First-principles data

Calculations on the (100) HfCoNiSi₂ surface in I4̄m2, tetragonal (slab thickness = 7.4 Å) with MACE-MPA-0 (machine-learned potential) yield a surface formation energy of 2.17 J/m^2.